Simulation summary

| Crystal | Symmetry | System | Theory | Remark | Result |
|---|---|---|---|---|---|
| gas-phase abstraction pathway from SiH2Cl2 + Br to SiHCl2 + HBr | - | - | ωB97M-V//ωB97X-D3(BJ) | - | Eckart tunneling coefficient of the highest-lying transition state at 100 °C 1; Eckart tunneling coefficient of the highest-lying transition state at 200 °C 1; Eckart tunneling coefficient of the highest-lying transition state at 300 °C 1; Eckart tunneling coefficient of the highest-lying transition state at 400 °C 1 |
| clean (100)-oriented TiN surface | - | C atom (bonded to 3 H and Al) of intact adsorbed AlMeCl2, coverage = 0.86/nm2 | PBEsol ΔSCF on r2SCAN+rVV10 geometries | its lab check passed, but had no case like this | E_B(C 1s) (E_F = 0, calibrated to one experimental line) 284.47 eV |
| Pt(CH3)3Cp adsorbed on Si-terminated PtSi(011) (axes b < a < c) precovered with 5.7 I per nm² | - | 1.58 nm² of surface per periodic cell | rev-vdW-DF2 | - | q_ads (Bader) -0.03 e; work function shift upon adsorption -0.05 eV; largest harmonic frequency of the adsorbed species 3158 cm^-1 |
| rutile SnO2 | P42/mnm | N on O's site next to Zn on Sn's site, charge -2, spin 1/2, about C2v symmetry, nucleus: N with 1 Zn at 2.06 Å and 2 Sn at 2.08 Å, part of the defect and with the most spin | HSE06 | - | ¹⁴N Fermi contact hyperfine constant 26.8 MHz; ¹⁴N dipolar HFCC A_dip (A∥ = A_iso + 2A_dip) 41.2 MHz; e²Qq/h (¹⁴N) 4.28 MHz; EFG asymmetry parameter η 0.40; Voronoi spin population of the atom 0.943 electrons; net s-electron spin within the atom's projector augmented-wave sphere 0.021 electrons |
| the gas-phase dissociative electron attachment e⁻ + CoCp(NMe3) → CoCp⁻ + NMe3 | - | - | PBE0-D3(BJ)//ωB97X-D3(BJ) | not checked against measurements; a structure keeps a stray imaginary mode | thermochemical threshold at 0 K 0.57 eV |
| Mg solute at the Σ13 (431)/[-111] symmetrical tilt grain boundary of fcc Cu | - | Γ = 1/0.98 atoms/nm² | r2SCAN | only its sign was checked against measurements | Rice-Wang embrittlement energy per solute atom, signed negative for embrittlers and positive for cohesion enhancers, solute at its lowest-energy site on either fracture surface -0.14 eV; change in the Griffith work of interfacial separation due to the solute (most stable site on either fracture surface) -0.02 J m⁻² |
| crystalline MgO | Fm-3m | etch reaction MgO(s) + 2 Hdmae(g) → Mg(dmae)2(g) + H2O(g) (dmae = 2-dimethylaminoethoxide) | HSE06-D3(BJ)//r2SCAN+rVV10 | only r2SCAN+rVV10 has a lab check's verdict | total reaction energy per atom removed 1.99 eV |
| gas-phase formation of Ge(OH)4 and H2 from GeH(OH)3 and H2O by protonolysis | - | - | CCSD(T)//ωB97X-D3(BJ) | the same calculation in ωB97M-V missed its lab check on activation energies; its basis overbinds saddles with such heavy atoms, so the barrier is probably too low | ΔH‡(298 K) relative to separated reactants on the singlet surface 154.7 kJ/mol |
| amorphous In-Ga oxide (In:Ga = 2:1) | - | O atom (bonded to 4 In; 2.71 Å from the defect) at interstitial H (charge -1; as a hydroxyl; nearest metals In at 2.1 Å, In at 2.4 Å, In at 2.4 Å, In at 2.7 Å and In at 2.8 Å) | LAK on r2SCAN geometries | such values missed their lab check; a learned potential made the glass; the structure isn't a minimum in HSE06; it may ionize in a larger cell; metals trap two of the electrons, and in HSE06 such forms are almost never as stable as charge +1 | nuclear quadrupole coupling constant C_Q of ¹⁷O 2.52 MHz |
| isolated ZnO(110) slab of 10 cation planes built from the B1 (Fm-3m) phase | - | double-sided adsorption, 3 HF per side per (2×2) cell of 51 Å² | r2SCAN+rVV10 | the same calculation in HSE06 missed its lab check; sensitive to the arrangement of H; the k-mesh can miss a band edge | average bulk-referenced IP of the two surfaces 6.00 eV |
| AlH3(N(CH3)3) adsorbed at the mixed Al–Sc termination of Al3Sc(111) in the presence of 3.4 pre-adsorbed N(CH3)2 per nm² | - | 1.16 nm² of surface per periodic cell | rev-vdW-DF2 | the layer rearranges into a higher form than its reference, and a lower one may exist; an adsorbed state may be short-lived | shortest bond from adsorbate Al to surface Al 2.71 Å; shortest adsorbate-to-substrate Al–Sc bond distance 2.89 Å; shortest adsorbate-to-substrate H–Sc bond distance 2.02 Å; shortest adsorbate-to-substrate H–Al bond distance 1.86 Å; intramolecular Al–N bond length of the adsorbed species 2.14 Å; intramolecular C–N bond length of the adsorbed species 1.48 Å |
| Ge(100)-(2×1), with one H on each dimer atom, after replacing 6.3 H per nm² by F | - | removal of one surface atom as GeF4(g), 1.28 nm² cell | RPBE//r2SCAN+rVV10 | not checked against measurements; an upper bound | removal energy of the most easily removed site found, with surface species providing any ligands 2.51 eV |
| (0001) surface of β-Si3N4 bearing 6.0 NH2 and 6.0 NH per square nanometer | - | band of the antisymmetric B-H stretch of BH2 bonded to B and N (2 modes per cell) at the reacting site after the step N-H* + B2H6 → N-B2H5* + H2, cell covering 1.5 square nanometres | r2SCAN+rVV10 | not checked against measurements; the product may have lower forms | IR intensity per cell with the field normal to the surface 1.9 km/mol |
| the reaction Si2Cl6* → 2 SiCl3* on Si-terminated NbSi2(10-12) precovered with 3.9 Si per nm² | - | 1.53 nm² cell | harmonic transition-state theory on rev-vdW-DF2 | this method missed its lab check on clean surfaces' barriers; the search may have missed a lower arrangement of the layer; DFT didn't follow the whole path | log10 k_fwd (s⁻¹) at 200 °C 8.3; log10 k_fwd (s⁻¹) at 300 °C 9.0; log10 k_fwd (s⁻¹) at 400 °C 9.5; log10 of the reactive sticking coefficient at 300 °C -3.1 |
| HBr adsorbed on hydroxylated α-Al2O3(0001), with 5.1 terminal OH and 5.1 bridging OH per nm² | - | coverage 0.73 per nm², reacted: split into Br (on Al) and H (on O), 1 Br-H bond opened | RPBE-D3//r2SCAN+rVV10 | not checked against measurements; other products may be lower | energy of reactive adsorption from the gas phase, negative for exothermic adsorption -1.07 eV |
| interstitial B atom in the subsurface layers of the Al/Rh-terminated RhAl(110) slab | - | energetically most favourable site up to 2.15 Å into the slab, at 1.3 B atoms per square nanometre | rev-vdW-DF2 | - | perpendicular height of boron measured from the outermost atoms of the clean surface -0.78 Å; distance from the boron atom to its nearest rhodium neighbor 2.07 Å; distance from the boron atom to its nearest aluminum neighbor 2.18 Å; net charge on boron (Bader partitioning) -0.48 e |